Nb3Te2 in I4/mmm was studied in linear response in r2SCAN, where its EPC constant λ calculated with r2SCAN equals 0.51.

HfHg in P4/nmm was studied in linear response in r2SCAN, where its EPC constant λ calculated with r2SCAN equals 0.91.